DFT results

Task: estimate the r²SCAN+U result for NdMnO3 [Pnma].
Answer: first-neighbor distance r(Mn–O) 1.92 Å and first-neighbor distance r(Nd–O) 2.37 Å

Task: estimate the r²SCAN+rVV10 result for PtLa₄Te₂Se [P2/m, #10].
Answer: first-neighbor distance r(La–Pt) 2.93 Å, first-neighbor distance r(La–Se) 3.04 Å and first-neighbor distance r(La–Te) 3.21 Å

Q: What does DFT-r2SCAN give for Ba12SrAg5 [Immm]?
A: The distance between nearest silver atoms is 2.88 Å, the first-neighbor distance r(Ba–Ag) is 3.38 Å and the first-neighbor distance r(Ba–Sr) is 4.27 Å.

Q: What does DFT-r2SCAN give for AgSbOS [Pbcm, #57]?
A: The first-neighbor distance r(Sb–O) is 2.07 Å, the first-neighbor distance r(Sb–S) is 2.45 Å and the first-neighbor distance r(Ag–S) is 2.48 Å.

Task: estimate the DFT-r2SCAN result for Ho₂SiO₄Se [Pbcm, #57].
Answer: first-neighbor distance r(Si–O) 1.63 Å, first-neighbor distance r(Ho–O) 2.32 Å and first-neighbor distance r(Ho–Se) 2.86 Å

Task: estimate the DFT-r2SCAN result for PbAg₂K₃F₉ [P3̄m1, #164].
Answer: first-neighbor distance r(Pb–F) 2.22 Å, first-neighbor distance r(Ag–F) 2.25 Å and first-neighbor distance r(K–F) 2.73 Å

Q: What does DFT-r2SCAN give for Rb2CuAsO4 [P21/m]?
A: The first-neighbor distance r(As–O) is 1.67 Å, the first-neighbor distance r(Cu–O) is 1.82 Å and the first-neighbor distance r(Rb–O) is 2.79 Å.

Task: estimate the DFT-r2SCAN result for ZnAg₄Ca₅ [P4/mmm, #123].
Answer: first-neighbor distance r(Ca–Zn) 3.17 Å and first-neighbor distance r(Ca–Ag) 3.19 Å

Task: estimate the DFT-r2SCAN result for Zn₉Pd₂Sc₃ [Immm, #71].
Answer: distance between nearest zinc atoms 2.41 Å, first-neighbor distance r(Pd–Zn) 2.57 Å, first-neighbor distance r(Sc–Zn) 2.90 Å and first-neighbor distance r(Sc–Pd) 2.94 Å

Q: What does r²SCAN+U give for CoCu₂DyRa₂O₇ [Pmmm, #47]?
A: The first-neighbor distance r(Co–O) is 1.80 Å, the first-neighbor distance r(Cu–O) is 1.94 Å, the first-neighbor distance r(Dy–O) is 2.40 Å and the first-neighbor distance r(Ra–O) is 2.78 Å.

Task: estimate the r²SCAN+rVV10 result for Ag₃CsCl₄ [Cmmm, #65].
Answer: first-neighbor distance r(Ag–Cl) 2.62 Å and first-neighbor distance r(Cs–Cl) 3.42 Å

Q: What does DFT-r2SCAN give for Sn₃IrNi₂Sc₃ [P6̄2m, #189]?
A: The first-neighbor distance r(Ni–Sn) is 2.63 Å, the first-neighbor distance r(Ir–Sn) is 2.72 Å and the first-neighbor distance r(Sc–Ir) is 2.85 Å.

Task: estimate the r²SCAN+rVV10 result for Cs2CoPd2Se4 [Fmmm].
Answer: first-neighbor distance r(Co–Se) 2.35 Å, first-neighbor distance r(Pd–Se) 2.47 Å and first-neighbor distance r(Cs–Se) 3.67 Å

Task: estimate the r²SCAN+U+rVV10 result for (NH4)2MoF6 [P-3m1].
Answer: first-neighbor distance r(N–H) 1.02 Å and first-neighbor distance r(Mo–F) 1.96 Å

Q: What does DFT-r2SCAN give for BeAcBrF₄ [C2/m, #12]?
A: The first-neighbor distance r(Be–F) is 1.52 Å, the first-neighbor distance r(Ac–F) is 2.43 Å and the first-neighbor distance r(Ac–Br) is 3.11 Å.

Task: estimate the r²SCAN+U+rVV10 result for TiSe₂O₅ [C2/c, #15].
Answer: first-neighbor distance r(Se–O) 1.70 Å and first-neighbor distance r(Ti–O) 1.86 Å

Q: What does DFT-r2SCAN give for BaPo(BO3)2 [R-3]?
A: The first-neighbor distance r(B–O) is 1.38 Å, the first-neighbor distance r(Po–O) is 2.24 Å and the first-neighbor distance r(Ba–O) is 2.72 Å.

Task: estimate the DFT-r2SCAN result for Nb2OsB2 [P4/mnc].
Answer: distance between nearest boron atoms 1.90 Å, first-neighbor distance r(Os–B) 2.38 Å and first-neighbor distance r(Nb–B) 2.41 Å

Task: estimate the r²SCAN+rVV10 result for ordered K₀.₅Li₀.₅SrI₃ [R3, #146].
Answer: first-neighbor distance r(Li–I) 3.06 Å, first-neighbor distance r(Sr–I) 3.23 Å and first-neighbor distance r(K–I) 3.35 Å

Task: estimate the r²SCAN+rVV10 result for USc₃Tl₄Se₈ [R3̄m, #166].
Answer: first-neighbor distance r(Sc–Se) 2.74 Å, first-neighbor distance r(U–Se) 2.88 Å and first-neighbor distance r(Tl–Se) 3.19 Å

Q: What does r²SCAN+rVV10 give for VRbH₂Cl₈ [P1̄, #2]?
A: The first-neighbor distance r(H–Cl) is 1.31 Å, the first-neighbor distance r(V–Cl) is 2.24 Å and the first-neighbor distance r(Rb–Cl) is 3.46 Å.

Task: estimate the DFT-r2SCAN result for InLa₂TlO₆ [P2₁/c, #14].
Answer: first-neighbor distance r(In–O) 2.15 Å, first-neighbor distance r(Tl–O) 2.25 Å and first-neighbor distance r(La–O) 2.37 Å

Task: estimate the r²SCAN+rVV10 result for Y8Te4Se3S [R-3m].
Answer: first-neighbor distance r(Y–S) 2.71 Å, first-neighbor distance r(Y–Se) 2.83 Å and first-neighbor distance r(Y–Te) 3.09 Å

Q: What does DFT-r2SCAN give for EuZn2Sn2 [P21/m]?
A: The first-neighbor distance r(Zn–Sn) is 2.59 Å and the first-neighbor distance r(Eu–Zn) is 3.41 Å.